DFT results

We ran GGA-PBEsol on Zn lattice diffusion in face-centred cubic Cu (remark: the same calculation in r2SCAN missed its lab check) and found that its energy of the substitutional Zn above the most stable state of Zn there is 0.00 eV and its energy of the pair of substitutional Zn and a vacancy on Cu sites above the most stable state of Zn there is 1.18 eV.